| Formula | Symmetry | Method | Volume [Å^3/atom] |
|---|---|---|---|
| BaCa2RuFe2O9 | P3m1 | SevenNet-0 (machine-learned potential) | 12.5 |
| RbCl2F | #123 | r2SCAN meta-GGA | 26.9 |